Crystal, Functional, Remark, Upper-terrace diffusion barrier (hopping) [eV], Ea for hopping along the step foot [eV], "Step-descent barrier by hopping, from the upper step edge [eV]", "ES barrier for descent by hopping, E_saddle(step) − E_saddle(terrace) [eV]", Ea for step descent by exchange (initial state at the upper step edge) [eV], Ehrlich–Schwoebel barrier for exchange (step-descent saddle energy minus terrace saddle energy) [eV]
"a single Rh adatom at a B step (with a triangular microfacet), with Ta in every second site of its edge, of Rh(111)", RPBE, the same calculation in r2SCAN+rVV10 missed its lab check on barriers; the added element's arrangement is assumed, 0.212, 0.784, 0.395, -0.340, 0.316, -0.419